Calculated properties

Formula & Symmetry & Case & Method & Energy of substitution [eV] \\
\hline
Ca3Ni2Zn2Sb4 & P-3m1 & Hg substituting for Zn, 1 in 6 & r²SCAN & 0.66 \\